Simulation summary

According to GGA-PBEsol, cubic lead(II) titanate has a calculated band gap of 1.60 eV.